Calculated properties

Calculations on Sn2Ca2AsP in P4mm, No. 99 with PBEsol yield a DOS near EF (about ±0.2 eV) of 0.230 states/eV per atom, a G_VRH of 27.88 GPa, an E_Hill of 70.19 GPa, a stiffness matrix element C11 of 83.07 GPa, a stiffness matrix element C12 of 53.89 GPa and a stiffness matrix element C13 of 15.09 GPa.
Calculations on the (101) surface of Hf2PdH2 in I4/mmm (12.2 Å film) with rMS-RPBEl yield a DOS near EF (about ±0.2 eV) of 0.589 states/eV per atom.
With HSE06, we obtain for Pd4P in I41/a a DOS near EF (about ±0.2 eV) of 0.310 states/eV per atom.
Calculations on the (100) face of CrMoW in P4/nmm, No. 129 (film 7.6 angstroms in thickness) with HSE12s+SOC yield a DOS near EF (about ±0.2 eV) of 0.642 states/eV per atom.
Calculations on InRh2U2 in P4/mbm, No. 127 with PBEsol+SOC (remark: doubtful) yield a DOS near EF (about ±0.2 eV) of 2.115 states/eV per atom, a highest spin magnetic moment among all atomic sites of 0.955 μ_B and a largest absolute orbital contribution to an atom's magnetic moment of 1.387 μ_B.
Calculations on the (110) face of GaCo2Ir in F-43m, No. 216 (film 8.2 angstroms in thickness) with vdW-DF yield a DOS near EF (about ±0.2 eV) of 1.276 states/eV per atom, a spin polarization around the Fermi energy of -64.86 % and a highest spin magnetic moment among all atomic sites of 1.846 μ_B.
Calculations on the (0001) face of Rh3Ta in P6_3/mmc, No. 194 (film 13.3 angstroms in thickness) with r2SCAN+D3(BJ) yield a DOS near EF (about ±0.2 eV) of 0.831 states/eV per atom.
With HSEsol, we obtain for a (001) film of LaRuSn (about 10 Å thick (on the ordered crystal's own axes), with Lu for the outermost La) a DOS near EF (about ±0.2 eV) of 0.438 states/eV per atom.
Calculations on the (110) face of Al3Ag in P4/nmm, No. 129 (film 6.1 angstroms in thickness) with mBEEF yield a DOS near EF (about ±0.2 eV) of 0.411 states/eV per atom.
With r2SCAN+SOC, we obtain for the (110) face of Mo4VTa5 in P4/mmm, No. 123 (film 6.8 angstroms in thickness) a DOS near EF (about ±0.2 eV) of 1.029 states/eV per atom.
Calculations on a (100)-oriented film of ZnCu2Au (thickness ≈ 8 Å, Ag substituted for the outermost Au) with PBEsol (remark: doubtful) yield a DOS near EF (about ±0.2 eV) of 0.306 states/eV per atom.
With PBEsol, we obtain for SnAuCa4N2 in Amm2, No. 38 a DOS near EF (about ±0.2 eV) of 0.282 states/eV per atom, a G_VRH of 31.63 GPa, an E_Hill of 79.86 GPa, a Hill-averaged Poisson ratio of 0.262, a vL (polycrystal) of 4.370 km s⁻¹ and a transverse wave speed cT in a polycrystalline solid of 2.481 km s⁻¹.
Calculations on the (100) face of Zn2BaSb2 in P4/nmm, No. 129 (film 7.6 angstroms in thickness) with LDA yield a DOS near EF (about ±0.2 eV) of 0.469 states/eV per atom.
With LDA, we obtain for the (100) face of IrNbSr in P4/nmm, No. 129 (film 6.8 angstroms in thickness) a DOS near EF (about ±0.2 eV) of 1.307 states/eV per atom.
With PBEsol, we obtain for Ru2ScP2 in I4/mmm, No. 139 a DOS near EF (about ±0.2 eV) of 0.391 states/eV per atom, a G_VRH of 99.05 GPa, an E_Hill of 255.6 GPa, a stiffness matrix element C11 of 353.1 GPa, a stiffness matrix element C12 of 145.3 GPa and a stiffness matrix element C13 of 122.2 GPa.
Calculations on the (110) face of Zn2ScLa in P4/mmm, No. 123 (film 9.7 angstroms in thickness) with r2SCAN (remark: doubtful) yield a DOS near EF (about ±0.2 eV) of 1.000 states/eV per atom.
With r2SCAN, we obtain for the (010) face of Mo3W2Ta3 in Immm, No. 71 (film 11.2 angstroms in thickness) (remark: doubtful) a DOS near EF (about ±0.2 eV) of 0.584 states/eV per atom.
Calculations on the (110) face of PtRh in I4_1/amd, No. 141 (film 5.4 angstroms in thickness) with HSE12s yield a DOS near EF (about ±0.2 eV) of 1.077 states/eV per atom.
Calculations on Mg4CaBa5 in P4/mmm, No. 123 with BEEF-vdW yield a DOS near EF (about ±0.2 eV) of 1.093 states/eV per atom.
With optB88-vdW, we obtain for the (100) face of GaCu2CaGe in Imm2, No. 44 (film 12.0 angstroms in thickness) a DOS near EF (about ±0.2 eV) of 0.371 states/eV per atom.
Calculations on the (100) face of CuY2Mg2 in Ibam, No. 72 (film 6.4 angstroms in thickness) with HSE06 yield a DOS near EF (about ±0.2 eV) of 0.541 states/eV per atom.
With N12, we obtain for CuPtLa2Ge4 in Amm2, No. 38 a DOS near EF (about ±0.2 eV) of 0.401 states/eV per atom.
Calculations on a (100) film of Nb8V2Mo (about 8 Å thick (on the ordered crystal's own axes)) with HSE06 yield a DOS near EF (about ±0.2 eV) of 0.929 states/eV per atom.
With LDA, we obtain for Mn5Rh in P-62m a DOS near EF (about ±0.2 eV) of 1.253 states/eV per atom.